Relaxed structures from a DFT study of these cases:
- cleavage on the (0001) plane of Ti2AlN (P63/mmc); MAX-phase structure
- the (0001) surface of Ti2AlN (P63/mmc); MAX-phase structure, cut between atomic planes 2.24 Å apart, with Ti outermost on one side and Al on the other

They can include metastable forms, forms that only their symmetry keeps from distorting, and reference structures, such as a clean host or a free molecule. Many lattices were held, and may come from another functional. Learned potentials proposed many of the starting structures, and made any amorphous part.

A slab (4 Al, 4 N and 8 Ti atoms), relaxed in r2SCAN with the first 5 atoms held:
16
Lattice="2.9761 0 0 1.4881 2.5774 0 0 0 37.5" pbc="T T F"
Ti 1.488 0.859 15.297
N 0 0 16.463
Ti 2.976 1.718 17.628
Al 1.488 0.859 19.867
Ti 2.976 1.718 22.106
Al 1.488 0.859 6.266
Ti 2.976 1.718 8.489
N 0 0 9.67
Ti 1.488 0.859 10.827
Al 2.976 1.718 13.06
N 0 0 23.272
Ti 1.488 0.859 24.441
Al 2.976 1.718 26.669
Ti 1.488 0.859 28.912
N 0 0 30.075
Ti 2.976 1.718 31.206

A slab (4 Al, 4 N and 8 Ti atoms, net moment 0.7 μB), relaxed in r2SCAN with the first 5 atoms held:
16
Lattice="2.9761 0 0 1.4881 2.5774 0 0 0 37.5" pbc="T T F"
Ti 1.489 0.859 15.297
N 0 0 16.463
Ti 2.977 1.718 17.628
Al 1.489 0.859 19.867
Ti 2.977 1.718 22.106
Al 1.489 0.869 6.266
Ti 2.977 1.728 8.487
N 2.977 0.01 9.669
Ti 1.489 0.869 10.826
Al 2.977 1.723 13.059
N 0 0 23.272
Ti 1.489 0.857 24.441
Al 2.977 1.71 26.671
Ti 1.489 0.847 28.913
N 1.489 2.565 30.073
Ti 2.977 1.706 31.22
